Crystal, Symmetry, Functional, Result
V4Ru4Pt5, I4/m, DFT (r2SCAN), V 3d orbital occupancy per atom 3.8; occupied V 3d band center relative to the Fermi level -2.20 eV; Ru 4d orbital occupancy per atom 7.3; occupied Ru 4d band center relative to the Fermi level -2.87 eV; Pt 5d orbital occupancy per atom 8.9; occupied Pt 5d band center relative to the Fermi level -4.27 eV
Zn2LaBaGe2, P-3m1, DFT (r2SCAN), Zn 3d orbital occupancy per atom 9.9; occupied Zn 3d band center relative to the Fermi level -7.54 eV; Ge 4s orbital occupancy per atom 1.6; occupied Ge 4s band center relative to the Fermi level -8.48 eV; Ge 4p orbital occupancy per atom 3.8; occupied Ge 4p band center relative to the Fermi level -2.16 eV